Formula & Functional & Remark & Second-lowest directional hopping barrier for surface diffusion [eV] \\
\hline
single Mo adatom on clean GaAs(110) & r²SCAN+rVV10 & this method missed its lab check on barriers; the search for paths was incomplete; the adatom is metastable, as it's lower once it enters or rearranges the surface; it may sink or react before it hops; it lies within the top layers, so is no ordinary adatom; the saddle lies beneath the surface; assumes that the spin changes freely along the path; functionals disagree on its spin & 1.258 \\
single Mg adatom on Si(100)-(2×1), with one OH and one H on each dimer, and every OH on the same side of the row & r²SCAN+rVV10 & this method missed its lab check on barriers; the adatom is only metastable, as it can react with the surface; the search for paths was incomplete; may depend on the cell and k-mesh & 0.772 \\